Computed values

[Boltzmann equation in r2SCAN+rVV10, with Li's mass set to 63.5] chalcopyrite lithium indium telluride, temperature: 300, mass of: Li, mass: 63.5: off-diagonal share of the phonon thermal conductivity at 300 K from r2SCAN Boltzmann transport with one atomic species assigned a different mass = 2.53 %, four-phonon scattering fraction for heat-carrying modes at 300 K from the Boltzmann transport equation with r2SCAN and an altered atomic mass for one element = 21.5 %, mean free path above which phonons carry half of the heat at 300 K (Boltzmann transport equation, r²SCAN, altered mass for one element) = 74.0 nm, lattice thermal conductivity along the a axis at 300 K from the Boltzmann transport equation in r2SCAN with the atomic mass of one element changed = 2.78 W/m-K, phonon thermal conductivity along the b axis at T = 300 K from r²SCAN Boltzmann transport calculations with the mass of one atomic species modified = 2.78 W/m-K, r²SCAN Boltzmann transport lattice thermal conductivity κ_lat along c at 300 K with an artificial mass for one element = 3.64 W/m-K
[r2SCAN+U] Na₂LiMnCO₇P (P1): atomic volume = 11.5 Å3/atom
[HSE06] Zn2AlO2N (Pca21): theoretical minimum vertical gap between the valence and conduction bands = 3.07 eV
[a fit to the RPA's screening (on r2SCAN's bands)] potassium copper tantalum selenide (KCu₂TaSe₄) (Ama2): range-separation parameter of the model dielectric function = 1.22 Å⁻¹
[r2SCAN] ordered ZrIn₀.₈Al₀.₂ (P4/m): atomic volume = 21.4 Å3/atom
[HSE06] orthorhombic gadolinium scandate: clamped-ion dielectric permittivity ε(∞) = 4.20, lowest optical phonon frequency at Γ = 85 1/cm, highest Γ-point phonon frequency including LO–TO splitting = 687 1/cm, static birefringence = 0.81, lowest IR-active phonon frequency = 99 1/cm
[Boltzmann equation in r2SCAN+U] CuCrO4 (Cmcm) (remark: without scattering by spins): lattice thermal conductivity anisotropy κ_max/κ_min at 300 K (r2SCAN+U, BTE) = 2.87, lattice thermal conductivity along the least conductive direction at 300 K (BTE, r2SCAN+U) = 2.25 W/m-K, average lattice thermal conductivity at 300 K (r2SCAN+U) = 4.63 W/m-K
[Boltzmann equation in r2SCAN] manganese vanadium oxide (MnV₂O₅) (Cmcm), temperature: 300 (remark: without scattering by spins): average κ_L at 300 K (BTE, r2SCAN) = 3.89 W/m-K, lattice contribution to the thermal conductivity along the least conducting axis at 300 K, calculated by solving the BTE with the r²SCAN functional = 2.88 W/m-K, ratio of maximum to minimum directional lattice thermal conductivity at 300 K from the Boltzmann transport equation with the r2SCAN functional = 1.69